Calculated properties

Q: What does DFT (r2SCAN) give for tetragonal (P42/nmc) ZrO2 with Ge on 6.25% of the cation sites and Sn on 6.25% of the cation sites (stress-free, one quasi-random Zr28Ge2Sn2O64 cell) (remark: the same calculation in r2SCAN+rVV10 missed its lab check)?
A: The energy relative to the polar Pca21 phase is -18.3 meV per formula unit.